First-principles data

Calculations on phosphorus-site selenium in a sheet of Al1 Li1 P2 S6 (1-in-8 replacement) with SevenNet-l3i5+D3(BJ) (machine-learned potential) yield a substitution energy of 2.39 eV. Calculations on a scheelite DyVO₄(001) slab (5.6 Å thick film) with SCAN+rVV10 yield a net magnetic moment of 0.83 μB/atom. Calculations on a neutral phosphorus interstitial in F2 K3 Na1 O6 P2 (P-3m1, trigonal) (supercell of 42 atoms) with HSE06 yield a calculated widest gap near the Fermi level of 2.175 eV, a calculated gap between filled and empty levels of 1.938 eV, a net spin moment of the cell of 1 μB and a largest spin moment on one atom of 0.104 μB. Calculations on TiCoSi4 (R-3m) with r2SCAN yield a density of states within about 0.4 eV of the Fermi level of 0.307 states/eV per atom. With PBEsol, we obtain for Cr substituting for Fe in EuFe4P12 (Im-3) (1 in 8) a lattice constant a of 7.758 Å, a mean distance from the doped site to its 6 nearest neighbours of 2.335 Å and a change in volume per atom of 1.613 %. With WC, we obtain for an Au2 Y3 Zn1(110) slab (P4/mmm, tetragonal) (12.6 Å thick film) a work function of 3.40 eV. Calculations on Ge4 Hf1 Ti1 (Amm2, orthorhombic) with PET-MAD-S 1.6 (machine-learned potential) yield a formation energy of -0.44 eV/atom. Calculations on an As4 Ba3 Si2(001) slab (C2/c, monoclinic) (9.7 Å thick film) with PET-OMat-S (machine-learned potential) yield a surface energy of 0.30 J/m2. With r2SCAN+D3(BJ)-ATM, we obtain for In substituting for Ge in a sheet of GeGaSbSe (1 in 9) (remark: doubtful) a work function of 4.97 eV. Calculations on P substituting for O (3-fold site) in Mg2BiAsO6 (Cmcm) (4.17% P) with PBEsol yield a net spin moment of the cell of 1 μB and a largest spin moment on one atom of 0.343 μB. With MVS, we obtain for a Hf1 Nb1 Pd1 Ti1(110) slab (P4mm, tetragonal) (9.2 Å thick film) a calculated band gap of 0.00 eV. With vdW-DF-C09, we obtain for a Ge1 Ni1 Rh2(110) slab (Fm-3m, cubic) (6.2 Å thick film) a density of states within about 0.2 eV of the Fermi level of 1.222 states/eV per atom, a spin polarisation near the Fermi level of -34.55 % and a largest spin moment on one atom of 0.703 μB. With rev-vdW-DF2, we obtain for sulfur-site nitrogen (site 5 of 10) in Mo2 Nb1 S10 Ta2 (P1, triclinic) (1-in-20 replacement) a density of states within about 0.4 eV of the Fermi level of 0.355 states/eV per atom. With HSE06+D3(BJ), we obtain for a neutral titanium vacancy in Al2 Cl8 Ti1 (C2/c, monoclinic) (supercell of 44 atoms) a calculated gap between filled and empty levels of 0.805 eV, a net spin moment of the cell of 4 μB and a largest spin moment on one atom of 1.629 μB. With GAM, we obtain for C2 Hf1 N2 Ti3 (R-3m, rhombohedral) a density of states within about 0.4 eV of the Fermi level of 0.342 states/eV per atom. With vdW-DF-cx, we obtain for a Ca3 Ga2 Pt4(110) slab (C2/m, monoclinic) (7.8 Å thick film) (remark: doubtful) a density of states within about 0.2 eV of the Fermi level of 0.439 states/eV per atom. Calculations on Co3 Ge1 Sc1 U1 (P6₃mc, hexagonal) with SevenNet-0 (machine-learned potential) yield a formation energy of -0.43 eV/atom. Calculations on Al2 Nb1 O8 Ta1 (P2, monoclinic) with TASK yield a calculated band gap of 4.33 eV. With LAK, we obtain for Cs4Sb2O5 (Cm) a volume of 27.7 Å³/atom. Calculations on Ga1 In2 N1 Sb2 (P3m1, trigonal) with MACE-MPA-0 (machine-learned potential) yield a formation energy of 0.17 eV/atom. Calculations on Nb1 O14 Sr4 Ta3 (Amm2, orthorhombic) with r2SCAN yield a density of 6.495 g/cm³, a mean distance to the nearest neighbour of 2.044 Å, a lattice constant a of 5.712 Å, a lattice constant b of 3.968 Å, a lattice constant c of 27.30 Å and a mean distance from Ta to its 6 nearest neighbours of 1.997 Å. With LDA, we obtain for an In2 O8 Sn1 Te1(010) slab (Cmmm, orthorhombic) (10.5 Å thick film) (remark: doubtful: it includes the strain energy of another functional's geometry) a surface energy of 0.72 J/m2. With HSE06, we obtain for an Al1 In1 P1 Sb1(11-20) slab (P3m1, trigonal) (10.6 Å thick film) a calculated band gap of 1.38 eV. Calculations on a neutral Pt vacancy in Pt2Pd3Cu (P4/mmm) (54-atom cell, from the pure elements) with HSE06 (remark: doubtful: it includes the strain energy of another functional's geometry) yield a formation energy of 1.30 eV.